First-principles data

A Si(In) center in ZB InP (+1 charge state, Td symmetry) was studied in DFT (r2SCAN) (remark: further local modes may be missing), where its Si–P separation averaged over 4 neighbours of the defect's silicon atom (64-site supercell, single-k-point sampling) equals 2.314 Å and its net μ_spin equals 0 μB.